First-principles data

Compound, Symmetry, Case, Functional, Result
cesium iron sulfide (CsFeS2), Immm, +1.5% biaxial strain parallel to (001), SevenNet-0 (machine-learned potential), energy relative to the unstrained structure 1.390 meV/atom; mean biaxial stress (tension positive) 0.478 GPa
columbite-type SnO2, -, +1% biaxial strain parallel to (010), rigid-ion Morse (force field), energy relative to the unstrained structure 2.740 meV/atom; mean biaxial stress (tension positive) 3.677 GPa
InSb-I, -, +1% biaxial strain parallel to (001), DFT-PBEsol, energy relative to the unstrained structure 1.120 meV/atom; mean biaxial stress (tension positive) 0.541 GPa
intermetallic CoAl7, P2/m, +3% biaxial strain parallel to (001), PET-OMAD-S (machine-learned potential), energy relative to the unstrained structure 12.19 meV/atom; mean biaxial stress (tension positive) 4.015 GPa
HfSTe, -, "sheet, +2.25% biaxial strain in its plane", DFT-r2SCAN, energy relative to the unstrained structure 12.88 meV/atom; mean in-plane 2D stress (positive = tensile) 2.334 N/m
manganese zinc selenide (MnZnSe2), P3m1, "under biaxial strain of -2.4% in the (11-20) plane, other dimensions fixed", MACE-MPA-0 (machine-learned potential), energy relative to the unstrained structure 10.15 meV/atom; mean biaxial stress (tension positive) -2.834 GPa
La2OSe2, P21/c, "+1.6% biaxial strain in the (001) plane, other dimensions held", PET-MAD-S 1.6 (machine-learned potential), energy relative to the unstrained structure 5.611 meV/atom; mean biaxial stress (tension positive) 2.206 GPa
Nb4C3Si MAX phase, -, uniaxial strain ∥ [0001]: -1%, SevenNet-0 (machine-learned potential), "energy relative to the unstrained structure 0.679 meV/atom; σ (uniaxial, tension positive) -1.741 GPa"